Simulation summary

A tellurium dopant on an oxygen site (Te_O) in m-HfO2 (+1 charge state, spin-1/2, at the O site with 3 Hf neighbors at an average distance of 2.08 Å, near-C1 symmetry) was studied in HSE (remark: this charge is never the stable one), where its net spin on all the Hf atoms equals 0.12 electrons, its net spin on all the O atoms equals 0.41 electrons and its net spin on all the Te atoms equals 0.47 electrons.